a-InGaZnO4 (cooling rate 270 K/ps), O atom (bonded to 2 In and 1 Ga; to 2 In, 1 Ga and 1 Zn without the defect; 2.64 Å from the defect) at an O vacancy with one H 3.0 Å away (charge -1; as H on metal; the missing O was bonded to 1 In, 1 Ga and 1 Zn; the metals nearest to the vacant site are Zn at 1.6 Å, In at 2.0 Å, Ga at 2.5 Å, Zn at 3.1 Å and Zn at 3.5 Å)
functional: HSE06 on r2SCAN geometries
remark: such values missed their lab check; a learned potential made the glass; it may ionize in a larger cell; metals trap two of the electrons, and in HSE06 such forms are almost never as stable as charge +1; includes a lasting rearrangement of the glass
oxygen-17 quadrupolar coupling C_Q: -2.86 MHz

amorphous indium zinc oxide with an atomic In:Zn ratio of 1:2, O atom (bonded to 2 In and 2 Zn; 2.87 Å from the defect) at an O vacancy (charge 0; the missing O was bonded to 1 In and 3 Zn; nearest metals Zn at 1.7 Å, In at 2.4 Å, Zn at 2.4 Å, Zn at 2.7 Å and Zn at 3.0 Å)
functional: HSE06 on r2SCAN geometries
remark: such values missed their lab check; a learned potential made the glass
oxygen-17 quadrupolar coupling C_Q: -1.77 MHz

amorphous indium gallium oxide with an atomic In:Ga ratio of 1:1, O atom (bonded to 3 Ga; 3.17 Å from the defect) at an O vacancy (charge 0; the missing O was bonded to 3 In and 1 Ga; nearest metals Ga at 1.5 Å, In at 2.0 Å, In at 2.4 Å, In at 2.5 Å and Ga at 3.5 Å)
functional: LAK on r2SCAN geometries
remark: such values missed their lab check; a learned potential made the glass
oxygen-17 quadrupolar coupling C_Q: 3.73 MHz

In-Ga-Zn oxide (amorphous, 2:3:1 metal atomic ratio), O atom (bonded to 1 In and 2 Ga at 1.83 to 2.09 Å), no defects, quench #5
functional: r2SCAN with semicore states
remark: such values missed their lab check; a learned potential made the glass
oxygen-17 quadrupolar coupling C_Q: 4.71 MHz

amorphous In-Ga-Zn oxide (In:Ga:Zn = 1:2:1), O atom (bonded to 1 In, 1 Ga and 1 Zn; 3.74 Å from the defect) at interstitial H (charge +1; as a hydroxyl; nearest metals Ga at 2.4 Å, Zn at 2.6 Å, Ga at 2.7 Å, Ga at 3.3 Å and In at 3.4 Å)
functional: HSE06 on r2SCAN geometries
remark: such values missed their lab check; a learned potential made the glass
oxygen-17 quadrupolar coupling C_Q: 4.96 MHz

amorphous gallium zinc oxide with an atomic Ga:Zn ratio of 1:5, O atom (bonded to 2 Ga and 1 Zn; 3.00 Å from the defect) at an O vacancy holding two H (charge +2; as one H on metal and a hydroxyl; the missing O was bonded to 1 Ga and 3 Zn; nearest metals Ga at 1.8 Å, Zn at 1.9 Å, Zn at 2.5 Å, Ga at 3.2 Å and Zn at 3.2 Å)
functional: r2SCAN
remark: such values missed their lab check; a learned potential made the glass
oxygen-17 quadrupolar coupling C_Q: 4.93 MHz
quadrupole asymmetry parameter η: 0.53

In-Ga-Zn oxide (amorphous, 1:4:1 metal atomic ratio), O atom (bonded to 2 In and 1 Ga; to 2 In and 2 Ga without the defect; 2.94 Å from the defect) at an O vacancy holding one H (charge +1; as H on metal; the missing O was bonded to 1 In, 2 Ga and 1 Zn; nearest metals Ga at 1.8 Å, In at 2.3 Å, Ga at 2.8 Å, Zn at 2.9 Å and Zn at 3.2 Å)
functional: r2SCAN
remark: such values missed their lab check; a learned potential made the glass
oxygen-17 quadrupolar coupling C_Q: -3.43 MHz
quadrupole asymmetry parameter η: 0.65

In-Ga-Zn oxide (amorphous, 1:3:6 metal atomic ratio), O atom (bonded to 1 Ga and 3 Zn; 3.52 Å from the defect) at interstitial H (charge -1; as a hydroxyl; nearest metals Zn at 2.5 Å, Ga at 2.5 Å, Zn at 2.5 Å, Ga at 2.7 Å and Zn at 3.0 Å)
functional: HSE06 on r2SCAN geometries
remark: such values missed their lab check; a learned potential made the glass; metals trap two of the electrons, and in HSE06 such forms are almost never as stable as charge +1; includes a lasting rearrangement of the glass
oxygen-17 quadrupolar coupling C_Q: 1.55 MHz

In-Ga-Zn oxide (amorphous, 3:2:1 metal atomic ratio), O atom (bonded to 2 In and 2 Ga; 3.31 Å from the defect) at interstitial H (charge +1; as a hydroxyl; nearest metals Ga at 2.4 Å, Ga at 2.6 Å, Ga at 2.6 Å, In at 2.6 Å and In at 2.9 Å)
functional: HSE06 on r2SCAN geometries
remark: such values missed their lab check; a learned potential made the glass
oxygen-17 quadrupolar coupling C_Q: 3.71 MHz

amorphous indium zinc oxide with an atomic In:Zn ratio of 5:1, O atom (bonded to 4 In at 2.14 to 2.39 Å), no defects, quench #5
functional: LAK on r2SCAN geometries
remark: such values missed their lab check; a learned potential made the glass
oxygen-17 quadrupolar coupling C_Q: 1.27 MHz

amorphous indium gallium oxide with an atomic In:Ga ratio of 1:5, O atom (bonded to 3 Ga; 2.90 Å from the defect) at an O vacancy holding one H (charge +1; as H on metal; the missing O was bonded to 1 In and 2 Ga; nearest metals Ga at 1.6 Å, Ga at 2.0 Å, In at 2.5 Å, Ga at 3.3 Å and Ga at 3.6 Å)
functional: r2SCAN
remark: such values missed their lab check; a learned potential made the glass
oxygen-17 quadrupolar coupling C_Q: 5.80 MHz
quadrupole asymmetry parameter η: 0.16

amorphous Ga-Zn oxide (Ga:Zn = 5:1), O atom (bonded to 3 Ga at 1.85 to 1.89 Å) (the 4th highest in coupling of 4 such), defect-free, quenched sample 8
functional: r2SCAN with semicore states
remark: such values missed their lab check; a learned potential made the glass
oxygen-17 quadrupolar coupling C_Q: 4.19 MHz

In-Ga-Zn oxide (amorphous, 2:1:3 metal atomic ratio), O atom (bonded to 2 In, 1 Ga and 2 Zn; 3.07 Å from the defect) at an O vacancy (charge +2; the missing O was bonded to 2 In and 1 Zn; nearest metals In at 2.3 Å, In at 2.5 Å, Zn at 2.8 Å, Ga at 2.9 Å and Ga at 3.0 Å)
functional: LAK on r2SCAN geometries
remark: such values missed their lab check; a learned potential made the glass; the sign means little, as η is near 1
oxygen-17 quadrupolar coupling C_Q: 3.21 MHz

amorphous In-Ga oxide (In:Ga = 1:2), O atom (bonded to 3 Ga; to 1 In and 2 Ga without the defect; 3.00 Å from the defect) at an O vacancy (charge 0; the missing O was bonded to 3 Ga; nearest metals Ga at 1.5 Å, Ga at 1.5 Å, Ga at 2.4 Å, Ga at 3.0 Å and Ga at 3.0 Å)
functional: HSE06 on r2SCAN geometries
remark: such values missed their lab check; a learned potential made the glass
oxygen-17 quadrupolar coupling C_Q: -5.58 MHz

In-Ga-Zn oxide (amorphous, 2:1:2 metal atomic ratio), O atom (bonded to 2 In and 1 Ga at 1.86 to 2.17 Å), no defects, quench #5
functional: r2SCAN with semicore states
remark: such values missed their lab check; a learned potential made the glass
oxygen-17 quadrupolar coupling C_Q: 5.28 MHz

In-Ga-Zn oxide (amorphous, 2:1:1 metal atomic ratio), O atom (bonded to 2 In, 1 Ga and 1 Zn at 1.89 to 2.23 Å), no defects, quench #8
functional: r2SCAN with semicore states
remark: such values missed their lab check; a learned potential made the glass
oxygen-17 quadrupolar coupling C_Q: 2.37 MHz